DFT results

We ran r2SCAN+D4 on the (0001) surface plane of La3N2F2 in R-3m, #166 and found that its E_vac − EF is 2.9 eV.

We ran r2SCAN+rVV10 on the (01-11) surface plane of germanium ditelluride in P-3m1, #164 and found that its E_vac − EF is 4.9 eV.

We ran DFT (r2SCAN) on the (31-4) surface of Cu2IrO5 in C2/c and found that its E_vac − EF is 6.1 eV.

We ran DFT (r2SCAN) on the (11-20) surface plane of Ta2Fe3Ge2 in R3m, #160 (treated as non-magnetic) and found that its E_vac − EF is 4.5 eV.